orthorhombic ordered BaIn2.5Al1.5 (C222, #21) / r²SCAN+SOC / near-Fermi-level density of states (DOS, window half-width ≈ 0.4 eV) 0.258 states/eV per atom
cubic Ga2La (Fd-3m, #227) / AM05 / near-Fermi-level density of states (DOS, window half-width ≈ 0.4 eV) 0.582 states/eV per atom